Computed values

Calculations on Co2S3 (P21/m) with r2SCAN yield an average partial charge on cobalt by Bader partitioning of 0.78 e and an average partial charge on sulfur by Bader partitioning of -0.52 e.
With r2SCAN, we obtain for CuIrZr2 (Pmc21) a formation energy of -0.60 eV/atom.